Computed values

Task: estimate the DD-PBE0 on HSE06 geometries result for a Zn-for-Sn substitution (Zn_Sn) in rutile SnO2 (charge 0, spin 1, about C2v symmetry, nucleus: Sn with 6 O at 2.05 to 2.08 Å, 4.8 Å from the atom with the most spin, mean of 4 alike) (remark: a lower, rearranged state exists; the isotropic part lacks core polarization).
Answer: a_iso(¹¹⁹Sn) 6.23 MHz and A_dip(¹¹⁹Sn) (A∥ = A_iso + 2A_dip) -0.42 MHz